Simulation summary

RPBE on rescaled r2SCAN geometries gives brittle cleavage along a (111) sheet of Re solutes occupying Rh lattice sites in Rh (space group Fm-3m) (rhenium sheet concentration 4.0/nm², equivalent to 1 in every 4 primitive planar cells, neutral supercell, split at an interlayer distance of 2.19 Å) (remark: the same calculation in r2SCAN missed its lab check; may be of another magnetic state) an E<sub>seg</sub> per Re atom (bulk → relaxed cleavage surface, negative values weaken cohesion) of 0.55 eV and a relative shift of the relaxed separation work from the pure-crystal value of 9.3 %.